Calculated properties

Al5Si (P31m), substitutional Ga on the Si site, 1 in 12 / GGA-PBEsol / average DOS within approximately ±0.4 eV of the Fermi level 0.442 states/eV per atom
BaPdGe (P2_13), (0 0 1) face, 10.1 Å film / WC / work function Φ 2.55 eV
InGa2P2Sb (Cm), (0 1 0) face, 8.2 Å film / PBEsol+D3 (remark: doubtful: it includes the strain energy of another functional's geometry) / surface energy per unit area 0.79 J/m^2
ordered In0.5Ga0.5F3 (R-3), (11-20) face, 10.3 Å film / GGA-PBEsol / electron affinity χ 6.48 eV
Ir2CoZn, (100)-oriented film, about 9 Å thick / r²SCAN (remark: doubtful) / magnetic moment 0.34 μ_B/atom
La2MnIr3P4 (P-4m2), neutral Mn antisite on the P site (site 1 of 3), 30-atom cell, from the pure elements / r²SCAN (remark: doubtful: the cells may be in different spin or electronic states, so their differences needn't come from the stated change) / ΔEf -0.50 eV
Nb2Mo3Se10 (Cm), nanosheet, 2 layers / r2SCAN+D3(BJ) / work function Φ 5.47 eV
TaMoC2 (P-6), neutral Ta vacancy defect (site 2 of 3), 36-atom cell, from the pure elements / optB88-vdW (remark: doubtful: it includes the strain energy of another functional's geometry) / ΔEf 7.00 eV
VMo3 (Immm) / PET-MAD-S 1.6 (machine-learned potential) (remark: without LO-TO splitting) / top zone-centre optical mode 250 cm^-1
CdHg2Te3 (I-4m2), (1 0 0) face, 9.2 Å film / HSE / electron affinity χ 4.02 eV
Ba2LaO3 (C2/m) / r²SCAN / a-axis lattice constant 6.558 Å / unit-cell edge length b 11.58 Å / cell parameter along the c axis 3.768 Å / mass density 6.540 g/cm3 / average nearest-neighbor distance 2.591 Å / mean bond length at the Ba site for 6-fold coordination 2.777 Å
In3Ga2Sn2 (C2/m), (110) surface, 9.1 Å film / OFR2 / average DOS within approximately ±0.2 eV of the Fermi level 0.404 states/eV per atom
silver vanadium trioxide (C2/c), substitutional Ta on the vanadium site, 1 in 8 / r2SCAN0 (remark: doubtful: this method may have relaxed the cell to another structure than the given one) / calculated largest energy gap near the Fermi level 4.538 eV / calculated electronic gap between occupied and empty levels 4.538 eV
ordered AlP0.5As0.5 (R3), substitutional Ge on the Al site (site 3 of 4), 1 in 16 / r²SCAN / substitution energy 1.57 eV
ThZn4 (I4/mmm), (1 0 0) face, 4.2 Å film / HSE (remark: doubtful: it includes the strain energy of another functional's geometry) / surface energy per unit area 1.26 J/m^2
SrPdMnGe2 (I-4m2), (100) surface, 4.3 Å film / GGA-PBEsol / magnetic moment 0.68 μ_B/atom